a single W adatom on Si(100)-(2×1), with one Cl on each dimer atom / DFT-PBEsol (remark: the same calculation in r2SCAN+rVV10 missed its lab check on barriers; the adatom is metastable, as it's lower once it enters or rearranges the surface; it may sink or react before it hops; it lies within the top layers, so is no ordinary adatom) / adatom migration barrier for hopping in the most favourable direction: 1.365 eV
wurtzite AlN (space group P6_3mc, no. 186), S(N), +1 charge state, 1 × 10²⁰ defects per cm³, excluding scattering by free carriers, isotropic average / r2SCAN + T-matrix and Boltzmann transport (remark: this method missed its lab check on dopants that give free carriers; the defect's scattering is probably a little low) / phonon thermal conductivity degradation (T = 300 K): 43 % / thermal resistivity increment ΔW (300 K): 2.2 m K/kW
Si4O5N2 on Si(001), Si dangling bond (backed by three Si, a centre of the Pb family) with added F near the interface, 0.9 Å into the Si from interface 1 / DFT-HSE06 (remark: one site in one model; the site was built around H, so may be tight; a lower structure may be missing; not checked against measurements) / binding energy Eb (> 0 if bound) with respect to the F interstitial 5.3 Å deep in Si, for EF at the Si VBM: 1.72 eV / energy gained on trapping F from an interstitial site 5.3 Å deep in the Si with EF at Si midgap: 2.29 eV / binding energy Eb vs. F_i located 5.3 Å into the Si (EF at the Si CBM, positive = bound): 2.38 eV
amorphous Si3N4 surface with 4.3 NH2 and 4.3 NH groups per nm², C atom (in C6MoO6; bonded to O and Mo; 4.0 Å above the adsorbate-free surface's top heavy atom) of reacted Mo(CO)6 (turned into C6H2MoNO6 (with NH2 from the slab, on Si)), coverage 0.86 × 10¹⁴ cm⁻² / PBEsol ΔSCF on r2SCAN+rVV10 geometries (remark: not checked against measurements; one small patch, and a learned potential made the glass; the surface is metastable, as it has a lower form; other products may be lower) / core-level C 1s binding-energy shift (relative to C bonded to O and Mo in gaseous hexacarbonylmolybdenum): -3.00 eV
Cu in place of Al at the RuAl(110) / TiN(111) (Ti-terminated) coincidence interface, 1 solute per 1.64 nm², 13:21 surface unit cell match, twist angle 11.3°, TiN strain 1.7% and -1.2% / DFT-PBEsol (remark: the same calculation in r2SCAN missed its lab check; an idealized interface, with no sites tried inside the TiN; the conductor would break within itself first) / Rice-Wang change in work of separation per solute atom, solute on the RuAl fracture surface (negative if embrittling): 0.27 eV
pristine NiAl (110) facet, O atom (bonded to H and C, and to Al of the surface) of intact adsorbed CF3COOH, coverage 1.08 × 10¹⁴ cm⁻² / r2SCAN+rVV10 / d(O–H): 0.97 Å / d(O–C): 1.56 Å / O(adsorbate)-Al(surface) bond distance: 1.90 Å / vertical position with respect to the top non-H surface atom prior to adsorption: 1.9 Å
interstitial Mg in amorphous SiO2, most stable site in each amorphous cell, cell-averaged / PBEsol on r2SCAN geometries (remark: not checked against measurements; a learned potential made the glass) / transition level (0/2+) above Ev: 3.06 eV
single Na atom on free-standing graphene with a six-atom vacancy (one ring removed) whose 6 edge atoms are each terminated by one F / r2SCAN+rVV10 (remark: not checked against measurements; leaving the opening costs more) / permeation barrier across the sheet, referenced to the landing site: 0.25 eV
amorphous mixed oxide of indium, gallium and zinc in the atomic proportions 4:2:3, 16 Ga atoms, quenched structure 5, no defects / HSE06 on r2SCAN geometries (remark: such values missed their lab check; a learned potential made the glass) / ⁷¹Ga C_Q magnitude averaged over all sites: 15.1 MHz / mean abs(C_Q) of ⁷¹Ga (13 sites, Ga–O CN = 4): 16.4 MHz / mean abs(C_Q) of ⁷¹Ga (3 sites, Ga–O CN = 5): 9.40 MHz
amorphous InGaZnO4 (cooled at 3 K/ps), O atom (bonded to 1 Ga and 3 Zn at 1.89 to 2.06 Å), defect-free, quenched sample 1 / HSE06 on r2SCAN geometries (remark: such values missed their lab check; a learned potential made the glass; the sign means little, as η is near 1) / ¹⁷O quadrupolar coupling constant C_Q: 2.30 MHz
amorphous In2O3 (a-In2O3), O atom (bonded to 4 In; 2.76 Å from the defect) at an O vacancy holding one H (charge +1; as H on metal; the missing O was bonded to 4 In; nearest metals In at 2.0 Å, In at 2.5 Å, In at 2.6 Å, In at 3.0 Å and In at 3.7 Å) / LAK on r2SCAN geometries (remark: such values missed their lab check; a learned potential made the glass) / ¹⁷O quadrupolar coupling constant C_Q: 3.26 MHz
unsupported (100) nanosheet comprising 8 cationic layers of t-HfO2 (P42/nmc), O exchanged for NH on both surfaces at 3 per 37 Å² each, indexed to lattice parameters 3.6, 3.6 and 5.2 Å / r2SCAN+rVV10 (remark: not checked against measurements; it may have no barrier to the lower form; only metastable) / in-plane surface stress τ in the direction of the 5.16 Å cell vector (positive in tension): 0.00 N/m / surface stress in the in-plane direction orthogonal to the 5.16 Å edge of the surface cell (positive values tensile): 7.92 N/m / absolute value of the shear surface stress τxy with x parallel to the 5.16 Å lattice vector: 0.01 N/m
bare W(110), reaction [CHO2]* + HfCp(NMe2)3 → NMe2* + [CHO2]Hf(C5H5)(NMe2)2* (HfCp(NMe2)3 = (cyclopentadienyl)tris(dimethylamido)hafnium) at a full inhibitor layer of HCOOH (bound by HCOOH → CHO2* + ½ H2; 7.4 per nm²), 1.48 nm² cell, gas at 10 Pa / transition-state theory on optB88-vdW//r2SCAN+rVV10 (remark: not checked against measurements; from a constrained structure, not a true saddle; the final products' energy is unknown; with estimated vibrations) / log10(r_net / s⁻¹) per site at 150 °C, competing reactions neglected: -55.3 / log10(r_net / s⁻¹) per site at 250 °C, competing reactions neglected: -46.1 / log10(r_net / s⁻¹) per site at 350 °C, competing reactions neglected: -39.8
an isolated pair of neutral Se and Hg atoms, lowest electronic state found, positive if the Hg end is positive / scalar-relativistic r2SCAN / dipole moment at a separation of 1.4 Å: 1.71 D / dipole moment at a separation of 1.5 Å: 2.04 D / dipole moment at a separation of 1.6 Å: 2.36 D / dipole moment at a separation of 1.8 Å: 2.94 D / dipole moment at a separation of 2 Å: 3.47 D / dipole moment at a separation of 2.2 Å: 3.90 D
pseudomorphic V overlayer on Au(111) / r2SCAN+rVV10 / ε_min relative to the film's own bcc (110) (tensile > 0): -2.5 % / algebraically larger principal epitaxial strain, with the film's own bcc (110) as the unstrained reference (tensile positive): 19.4 % / coherency strain relative to fcc (111) with the same volume per atom (tensile positive): 9.4 %
filled skutterudite LaOs4Sb12, r²SCAN geometry / LAK + Boltzmann transport with a constant mean free path (remark: not checked against measurements) / transverse orbital magnetoresistance ratio averaged over three axes for field times mean free path of 100 T nm: 3.0 % / transverse orbital magnetoresistance ratio averaged over three axes for field times mean free path of 1000 T nm: 58 % / orbital magnetoresistance with field parallel to current (average of three axes, B times mean free path = 100 T nm): 1.2 % / orbital magnetoresistance with field parallel to current (average of three axes, B times mean free path = 1000 T nm): 18 %
V_O + H near the interface of a-SiO2 on a-InGaZnO4 (model 2), 2.3 angstroms inside the InGaZnO4 (amorphous) from interface 1 / HISS (remark: one site in one model; the defect moves or rebonds away from this site; an unsure charge correction; a lower structure may be missing; the passivant doesn't stay bonded at the defect; a nearby site is lower; a lower state of another sort isn't counted; includes a wider rearrangement of the stack; not checked against measurements) / energy change on passivation, atoms exchanged with H2 molecules, Fermi level at midgap of amorphous InGaZnO4 (negative if exothermic): -1.72 eV
SiBCN glass (H atomic fraction 8%, model stoichiometry Si28B24N54C8H10), reaction B-N + NH3 → B-NH2 + H-N of one molecule with one B-N bond, reaction at one typical bond 1.44 Å long, with 2 N and 1 C around the attacked boron and 2 B and 1 Si around the outgoing nitrogen, whose remaining bonds lie 98° and 129° from the reacting bond / rev-vdW-DF2 on r2SCAN+rVV10 geometries (remark: not checked against measurements; the glass is a bond-switching model; this glass's gap and easiest reactions may be those of defects) / pre-reactive complex energy relative to the separated reactants (free molecule and empty glass): -0.24 eV
HfCp(NMe2)3 adsorbed on Ge(100)-(2×1), with one Cl on each dimer atom, molecular adsorption, coverage 0.78 nm⁻² / r2SCAN+rVV10 (remark: the gap nearly closes, so it's sensitive to the cell and method; at best metastable, as a reacted form is lower in r2SCAN+rVV10) / adsorption-induced deformation energy of the surface: 0.02 eV / adsorbate preparation energy: 0.04 eV / interaction energy between the distorted adsorbate and distorted surface: -0.68 eV / ΔEc,nl on adsorption (nonlocal dispersion term): -0.47 eV
C11b-MoSi2 (433) twin / r2SCAN + Landauer transport (remark: this method missed its lab check on pure metals' clean boundaries; sensitive to the cell, as the crystal has few channels) / specific resistance: 15.8 fΩ m² / average reflection probability R: 65.5 % / conductance per area from the Landauer formula: 0.04145 ×10¹⁵ S/m²
α-In2Se3-type monolayer of In2Se3 at the transition state of uniform polarization reversal, the polar form is taken with its fourfold metal below and sixfold above, doped by two symmetric gates, carriers at 300 K, atoms held fixed / DFT (LDA) (remark: not checked against measurements) / electronic free energy relative to its polar form with 10×10¹³ holes per cm²: 58.99 meV per 5-atom cell / electronic free energy relative to its polar form with 3×10¹³ holes per cm²: 43.60 meV per 5-atom cell / electronic free energy relative to its polar form with 1×10¹³ holes per cm²: 39.76 meV per 5-atom cell / electronic free energy relative to its polar form with no carriers: 37.98 meV per 5-atom cell / electronic free energy relative to its polar form with 1×10¹³ electrons per cm²: 39.12 meV per 5-atom cell / electronic free energy relative to its polar form with 3×10¹³ electrons per cm²: 39.65 meV per 5-atom cell
a free-standing (110) film of 10 cation layers cut from rock salt (Fm-3m) MgO, 2×2 cell, with 2 HCl taken up on each face per 50 Å² cell / r2SCAN+rVV10 (remark: not checked against measurements) / in-plane surface stress τ in the direction of the 5.92 Å cell vector (positive in tension): -3.44 N/m / surface stress in the in-plane direction orthogonal to the 5.92 Å edge of the surface cell (positive values tensile): 0.55 N/m / absolute value of the shear surface stress τxy with x parallel to the 5.92 Å lattice vector: 0.00 N/m
O-vacancy defect near the Hf0.5Zr0.5O2(100) (orthorhombic)/SiO2 (amorphous) interface, 2-coordinated site (all Si) in amorphous SiO2, 4.4 Å away from interface 1 / TASK (remark: one site in one model; a metastable level in HSE06; the same calculation in HSE06 missed its lab check) / (+1/0) charge transition level above the VBM of orthorhombic Hf0.5Zr0.5O2: 3.85 eV
SiH3 adlayer on Si-terminated Mo5Si3(110), slab area 1.01 × 10⁻¹⁴ cm² per cell / optB88-vdW//rev-vdW-DF2 (remark: not checked against measurements) / mean energy of formation per adsorbate from SiH4(g) and H2(g) at 1.0 per nm²: -1.25 eV / mean energy of formation per adsorbate from SiH4(g) and H2(g) at 2.0 per nm²: -1.21 eV / mean energy of formation per adsorbate from SiH4(g) and H2(g) at 3.0 per nm²: -1.16 eV / mean energy of formation per adsorbate from SiH4(g) and H2(g) at 5.0 per nm²: -0.93 eV / mean energy of formation per adsorbate from SiH4(g) and H2(g) at 6.0 per nm²: -0.87 eV / mean energy of formation per adsorbate from SiH4(g) and H2(g) at 7.0 per nm²: -0.73 eV
hydroxylated monoclinic ZrO2(-111), with 4.5 bridging OH per nm², surface O atom (bonded to H and Zr; accepting an H bond from N; 0.8 Å above the adsorbate-free surface's top heavy atom) beside intact adsorbed aniline, coverage 0.75 per nm² / HSE06 ΔSCF on r2SCAN+rVV10 geometries (remark: its lab check passed, but had no case like this; a bond of the surface opens) / EB(O 1s) (adsorbate-free surface E_vac = 0, calibrated to one experimental line): 535.20 eV / O 1s chemical shift referenced to the substrate's own O 1s line: 0.56 eV
amorphous mixed oxide of indium, gallium and zinc in the atomic proportions 2:2:1, O atom (bonded to 1 In, 1 Ga and 1 Zn at 1.81 to 2.12 Å), quenched structure 3, no defects / DFT-r2SCAN (remark: such values missed their lab check; a learned potential made the glass) / ¹⁷O quadrupolar coupling constant C_Q: 4.97 MHz / EFG tensor asymmetry: 0.89
interfacial C at coincident Rh(111)/w-AlN(000-1) (N-terminated), site of lowest segregation energy, one solute atom per 0.75 nm², near-coincidence match of 4:3 surface cells, in-plane rotation 30°, misfit accommodated by straining AlN -0.1% and -0.1% / DFT-r2SCAN (remark: an idealized interface, with no sites tried inside the AlN) / nearest N neighbour distance from the C solute: 1.36 Å / q_Bader of the C solute: 0.12 e / Voronoi atomic volume of segregated C: 8.5 Å^3
one Zr atom on a free-standing pristine PtSe2 monolayer with the octahedral 1T structure / RPBE on r2SCAN+rVV10 geometries (remark: the same calculation in r2SCAN+rVV10 missed its lab check) / maximum binding energy over all sites, relative to the free atom (positive = bound): 6.74 eV / energy of the transition state for crossing the sheet, with the free atom as zero: -3.30 eV
Zn(C2H5)2 adsorbed on Mo(110) precovered with 14.3 Zn per nm², 1.12 nm² cell / r2SCAN+rVV10//rev-vdW-DF2 (remark: the same calculation in rev-vdW-DF2 missed its lab check on clean surfaces) / surface binding energy of the adsorbate, Eb (negative if bound): -0.97 eV
4H-SiC (space group P6_3mc, no. 186), Mo(Si), 4H structure, k site of the Si sublattice, charge state 0, 2S = 2, n_def = 1e20 cm⁻³ / HSE06 (partly with r2SCAN force constants) + T-matrix and Boltzmann transport (remark: the same calculation in r2SCAN missed its lab check; leaves out scattering by the defect's spin or reorientation; from a small supercell, whose images affect the defect strongly) / mean defect scattering rate of 2 THz phonons: 1.1 ns⁻¹ / mean defect scattering rate of 3 THz phonons: 27 ns⁻¹ / mean defect scattering rate of 4 THz phonons: 220 ns⁻¹ / mean defect scattering rate of 6 THz phonons: 99 ns⁻¹ / mean defect scattering rate of 8 THz phonons: 72 ns⁻¹ / mean defect scattering rate of 12 THz phonons: 74 ns⁻¹
thermal ALD of CuAl2 on Al-terminated θ-CuAl2(001) from Cu(P(CH3)3)Cp, then Al(CH3)2Cl, then H2, doses: 10 Pa for 2 s then 100 Pa for 10 s then 100 Pa for 10 s, with 5 s purges / a mean-field microkinetic model on r2SCAN+rVV10//rev-vdW-DF2 (worse than guessing on published processes) (remark: this model missed its lab check; the precursor already loosens a ligand as it lands; the model has no sink for the precursor's carbon, so any that stays limits growth; saturation is unsure, as dense layers rebuild the surface; growth, with solid C favoured; the amount may depend on the film's assumed reach; the co-reactant alone keeps depositing its own metal) / net growth per cycle (GPC) of Al at 400 °C: 36 atoms/nm² / net growth per cycle (GPC) of Cu at 400 °C: 14 atoms/nm²
ZrN (space group Fm-3m), Na migration by the interstitial mechanism / DFT-r2SCAN / QTAIM charge of Na in the ground-state configuration: 0.73 e / local magnetic moment on Na in the most stable configuration: 0.0 Bohr magnetons / ground-state relaxation volume: 16.2 Å^3 / closest Na-N contact in the lowest-energy structure: 2.08 Å / closest Na-Zr contact in the lowest-energy structure: 2.33 Å